DFT results

crystal & space group & case & theory & result \\
\hline
K8LiAlP4 & C2/m & Ge_{P} (8-fold site), 25% Ge & PBEsol & net spin moment of the cell 1.027 μB; largest spin moment on one atom 0.259 μB \\
Hf4CN2(100) & I4/mmm & 8.9 Å film & r²SCAN & work function 2.86 eV \\